DFT results

formula	case	method	remark	distance from Cl to Si (the 2 nearest Si) [Å]	stretching force constant between Cl and Si (the 2 nearest Si) [eV/Å²]	distance from Cl to Si (the 3rd nearest Si) [Å]	stretching force constant between Cl and Si (the 3rd nearest Si) [eV/Å²]	distance from Cl to Si (the 4th nearest Si) [Å]	stretching force constant between Cl and Si (the 4th nearest Si) [eV/Å²]
4H-SiC	Cl_{C}, 4H, on C(h), q = 0, 2S = 1	HSE06 hybrid DFT	from a small supercell, whose images affect the defect strongly	2.19	4.7	2.50	1.2	2.57	1.3